Calculated properties

Compound  Symmetry  Functional  Remark  DFT-RPBE H$_2$O dissociation barrier starting from the gas-phase molecule [eV]  RPBE activation energy for H$_2$O* dissociation [eV]  Transition-state energy E$_{TS}$ for dissociative adsorption of H$_2$O with the RPBE functional [eV]
(130) WMo$_2$NiB$_3$ surface  Cmcm  RPBE  on (130), O next to Mo and W, H to Mo, Ni and W  0.23  0.69  0.23